First-principles data

PET-OMat-S (machine-learned potential) gives Sn2Ge3SiC2 (Pm) (remark: doubtful: the cell and its end members may not have kept one structure) an enthalpy of mixing ΔH_mix from the Pm end members Ge5SiC2 and Sn5SiC2 of 8.391 meV atom⁻¹.